crystal	space group	theory	reflectance at a wavelength of 450 nm [%]	reflectance at a wavelength of 550 nm [%]	reflectance at a wavelength of 633 nm [%]	reflectance at a wavelength of 650 nm [%]
tetragonal intermetallic SrRhPdGa$_2$	P4/nmm	r2SCAN	54	58	63	64